First-principles data

encounter complex of the gas-phase protolysis V(N(CH3)2)4 + HCOOH → V(N(CH3)2)3(HCOO) + HN(CH3)2, spin doublet | ωB97X-D3(BJ) | H-N distance (bond that the reaction forms): 1.64 Å | H-N Mayer bond order (bond that the reaction forms): 0.15